Computed values

Calculations on the etch step *Al + *OH + HCl(g) + H2O(g) → *Al-Cl + H2O(g) + H2O(g) (HCl turning OH into H2O, with H2O as the proton's relay) on hydroxylated α-Al2O3(1-102), with 4.1 terminal OH and 4.1 bridging OH per nm² (1.22 nm² cell) with r²SCAN+rVV10 (remark: not checked against measurements; no saddle was found; the barrier from the intact adsorbed state is unknown; the path is probably at a poor site) yield a kinetic barrier from the starting point of the reaction pathway of 0.00 eV.

Calculations on the band of the antisymmetric La-O stretch of O bonded to three La and Si (mixed with the skeletal bend at Si bonded to three C and O; skeletal bend at La bonded to six O; one mode per cell) at the reacting site after the step O-H* + SiMe3(NMe2) → O-SiMe3* + HNMe2 on hydroxylated hexagonal La2O3(0001), with 10.0 OH per nm² (1.2 nm² cell) with r²SCAN+rVV10 (remark: one of several forms of this termination; the product may have lower forms; less sure, as it couples to atoms that were held) yield a contribution of the assigned motion to the band of 45 %.